Within PBE, Na3V4Au (Pmmn) is found to have a ΔEf of 0.7 eV per atom.
Nb2CN (P4/mmm) (+3% shear strain between [001] and [110]) was studied in r2SCAN (remark: doubtful: the differences between the cells may be largely numerical noise or rounding), where its density of states within about 0.2 eV of the Fermi energy equals 0.434 states/eV per atom.
Within MACE-MPA-0 (machine-learned potential), Mn3SnC (R-3m) (remark: doubtful) is found to have a bulk modulus B of 97 GPa.
Within PBE+D3(BJ), In2AlAs3 (I-4m2) (-3.6% biaxial strain in the (110) plane) is found to have an energy relative to the unstrained structure of 19.55 meV atom⁻¹ and an average of the two in-plane principal stresses (tension taken as positive) of -3.343 GPa.